formula  symmetry  system  functional  remark  result
rhombohedral Sr₂SCl₂  R3̄m  -  rVV10  -  softest optical mode frequency at q = 0 (negative if unstable) 69.81 cm-1
tetragonal TiNbMoAl  P4mm  +3.6% shear strain between [001] and [110]  DFT (PBEsol)  -  softest optical mode frequency at q = 0 (negative if unstable) 155.8 cm-1
orthorhombic YSeI  Pmmn  -  r2SCAN+D3(BJ)  -  softest optical mode frequency at q = 0 (negative if unstable) 41.79 cm-1
cubic WMoPtAl  F4̄3m  -  EAM (force field)  -  softest optical mode frequency at q = 0 (negative if unstable) 127.5 cm-1
orthorhombic PbTi₂SnO₆  Amm2  -  DFT (PBEsol)  -  softest optical mode frequency at q = 0 (negative if unstable) 62.83 cm-1
rhombohedral Ti₂Pt₂GeC  R3m  -  DFT-LDA  -  softest optical mode frequency at q = 0 (negative if unstable) 62.65 cm-1
rhombohedral CuAlSn₂O₆  R3  at 16 GPa  DFT (PBEsol)  -  softest optical mode frequency at q = 0 (negative if unstable) 101.6 cm-1
tetragonal CdZn₄SSe₄  I4̄m2  -  PET-OMAD-S+D3(BJ) (machine-learned potential)  -  softest optical mode frequency at q = 0 (negative if unstable) 37.96 cm-1
monoclinic Rb₂TlGaSe₆  Cm  -  PET-OMat-S (machine-learned potential)  doubtful: it relaxed to a cell whose proportions differ from the given one's by over 8%  softest optical mode frequency at q = 0 (negative if unstable) -62.27 cm-1
cubic Sr₂AlAsO₆  Fm3̄m  +2% uniaxial strain along [111], other dimensions held  r2SCAN+D3(BJ)-ATM  -  softest optical mode frequency at q = 0 (negative if unstable) 116.8 cm-1; ⟨ε∞⟩ 3.828; static refractive index n(0) averaged over directions 1.956
CrB-type TaB  -  +0.75% uniaxial strain along [001]  r2SCAN meta-GGA  -  softest optical mode frequency at q = 0 (negative if unstable) 169.5 cm-1
cubic ZrTiZn₄  F4̄3m  -  MACE-MPA-0 (machine-learned potential)  -  softest optical mode frequency at q = 0 (negative if unstable) 92.34 cm-1
Sc2AlIn  Fm-3m  on the lattice of Sc2ZnIn  r2SCAN meta-GGA  -  softest optical mode frequency at q = 0 (negative if unstable) 176.6 cm-1
orthorhombic InAl₃P₃Sb  Amm2  -  GFN1-xTB (tight binding)  -  softest optical mode frequency at q = 0 (negative if unstable) -79.12 cm-1
Cu2ZnSiS2Se2  Fmm2  -1% biaxial strain in the (001) plane  DFT (PBEsol)  -  softest optical mode frequency at q = 0 (negative if unstable) 68.92 cm-1
LaScGa2  P4/mmm  +1% uniaxial strain along [001], other dimensions held  r2SCAN meta-GGA  -  softest optical mode frequency at q = 0 (negative if unstable) 81.36 cm-1